| crystal | symmetry | system | method | remark | 1/(e·abs(mean R<sub>H</sub>)) at 295 K [×10²² cm⁻³] | μ<sub>H</sub>(295 K) per nm of mean free path [cm² V⁻¹ s⁻¹] |
|---|---|---|---|---|---|---|
| B2 TiRh | Pm-3m | r2SCAN structure | r²SCAN + Boltzmann transport with a constant mean free path | this method missed its lab check; the lattice has imaginary phonons at 295 K in one or more functionals | 6.27 | 1.86 |